Calculated properties

Crystal	Symmetry	Case	Functional	Remark	Barrier to long-range 3D migration [eV]	Highest saddle-point energy for solute jumps, relative to the most stable solute–vacancy pair [eV]
nickel silicide (NiSi2)	#225	rhodium diffusion via vacancies, on Si's site, paired with a vacancy of Si	DFT (r2SCAN)	not checked against measurements; a lower, disordered structure isn't counted; an upper bound; activation energies built on it missed their lab check	1.66	0.83